Calculated properties

With DFT (LDA), we obtain for SiC (P3m1) a density of 3.220 g/cm^3, an avg. NN distance r_NN of 1.794 Å, a lattice constant a of 2.706 Å, a unit-cell parameter c of 9.781 Å and an average distance from the C site to its 4 nearest neighbors of 1.683 Å. As measured, SiC (4H, P63mc) has a density of 3.2 g/cm³.

With PBE+D3(BJ), we obtain for InB7N8 (P-6m2) a density of 2.917 g/cm^3, an avg. NN distance r_NN of 1.588 Å, a lattice constant a of 2.751 Å, a unit-cell parameter c of 26.29 Å and an average distance from the In site to its 3 nearest neighbors of 1.588 Å.

With DFT-PBE, we obtain for CuCo (P-6m2) a density of 8.865 g/cm^3, an avg. NN distance r_NN of 2.492 Å, a lattice constant a of 2.492 Å, a unit-cell parameter c of 4.266 Å and an average distance from the Cu site to its 12 nearest neighbors of 2.532 Å.

With DFT-PBE, we obtain for TiC (P3m1) a density of 3.626 g/cm^3, an avg. NN distance r_NN of 1.831 Å, a lattice constant a of 3.302 Å, a unit-cell parameter c of 8.712 Å and a mean distance between the Ti site and its first-shell neighbors of 2.044 Å. In the lab, TiC (Fm-3m) shows a density of 4.91 g/cm³ (293 K).

Calculations on ordered Ge0.5Si0.5O2 (P63mc) with DFT-PBEsol yield a density of 2.412 g/cm^3 and an avg. NN distance r_NN of 1.628 Å.

Calculations on LiAuS2 (P-1) (ordering with P-1 symmetry, 46% of pairs unlike) with DFT-PBE yield a density of 4.947 g/cm^3, an avg. NN distance r_NN of 2.353 Å, a lattice constant a of 6.773 Å, a b-axis lattice constant of 7.662 Å and a unit-cell parameter c of 7.842 Å.

With DFT-r2SCAN, we obtain for H2Hg2SiO5 (Imm2) a density of 5.891 g/cm^3, an avg. NN distance r_NN of 1.510 Å, a lattice constant a of 8.478 Å, a b-axis lattice constant of 12.37 Å, a unit-cell parameter c of 5.498 Å and an average distance from the Hg site to its 4 nearest neighbors of 2.240 Å.

With DFT-PBE, we obtain for In3Ga3AsSb5 (Cm) a density of 5.350 g/cm^3, an avg. NN distance r_NN of 2.676 Å, a lattice constant a of 14.87 Å, a b-axis lattice constant of 4.488 Å, a unit-cell parameter c of 12.72 Å and a β (conventional cell) of 115.2 degrees.

Calculations on WSn2 (P6222) with DFT-PBE yield a density of 11.69 g/cm^3, an avg. NN distance r_NN of 2.924 Å, a lattice constant a of 5.248 Å, a unit-cell parameter c of 7.524 Å and an average distance from the Sn site to its 10 nearest neighbors of 2.991 Å.

With DFT-PBE, we obtain for KScHf2O6 (Amm2) a density of 6.370 g/cm^3, an avg. NN distance r_NN of 2.095 Å, a lattice constant a of 8.200 Å, a b-axis lattice constant of 5.704 Å, a unit-cell parameter c of 5.986 Å and an average distance from the Sc site to its 11 nearest neighbors of 2.716 Å.

With DFT-PBE, we obtain for ZnGeN2 (R-3m) a density of 6.987 g/cm^3, an avg. NN distance r_NN of 2.102 Å, a lattice constant a of 2.991 Å and an average distance from the Zn site to its 6 nearest neighbors of 2.245 Å.

Calculations on Ba2GeVS6 (P-3m1) with DFT-PBEsol yield a density of 4.486 g/cm^3, an avg. NN distance r_NN of 2.573 Å, a lattice constant a of 6.637 Å, a unit-cell parameter c of 5.730 Å and an average distance from the Ge site to its 6 nearest neighbors of 2.386 Å.